{"compound": "Rh(211): cyclo[CCHCH(O)CHCHCH]* → cyclo[CCCH(O)CHCHCH]* + H*", "method": "harmonic transition-state theory on r2SCAN+rVV10//rev-vdW-DF2", "remark": "the same calculation in rev-vdW-DF2 missed its lab check on barriers; the slab's lower magnetic state isn't used", "200 °C forward rate constant, log10(k/s⁻¹)": 11.4, "300 °C forward rate constant, log10(k/s⁻¹)": 11.7, "400 °C forward rate constant, log10(k/s⁻¹)": 12.0, "300 °C reverse rate constant per site at unit coverages, log10(k/s⁻¹)": 6.3}
{"compound": "surface reaction N2H4(ads) → NH2NH(ads) + H(ads) on Ru(0001) precovered with 1.3 ethylcyclopentadienyl groups per nm²", "system": "supercell area of 1.59 nm²", "method": "harmonic transition-state theory on optB88-vdW//rev-vdW-DF2", "remark": "the same calculation in rev-vdW-DF2 missed its lab check on clean surfaces' barriers", "200 °C forward rate constant, log10(k/s⁻¹)": 6.0, "300 °C forward rate constant, log10(k/s⁻¹)": 7.3, "400 °C forward rate constant, log10(k/s⁻¹)": 8.2, "300 °C reverse rate constant per site at unit coverages, log10(k/s⁻¹)": 0.8}
{"compound": "SiH(ads) → H(ads) + Si(ads) on Mo(110) at 10.7 nm⁻² O precoverage", "system": "supercell area of 1.12 nm²", "method": "harmonic transition-state theory on optB88-vdW//rev-vdW-DF2", "remark": "the same calculation in rev-vdW-DF2 missed its lab check on clean surfaces' barriers; the layer has a lower arrangement that the search missed; the barrier may be far too high, as the path may not begin at the reactant's lowest pose; the layer rearranges into a higher form than its reference, and a lower one may exist; the saddle is mainly another motion than the bond's breaking", "200 °C forward rate constant, log10(k/s⁻¹)": 7.4, "300 °C forward rate constant, log10(k/s⁻¹)": 8.4, "400 °C forward rate constant, log10(k/s⁻¹)": 9.1}